crystal  space group  case  functional  theoretical band gap [eV]
CaPb2  P63/mmc  on the lattice of CaIn2  r2SCAN  0.00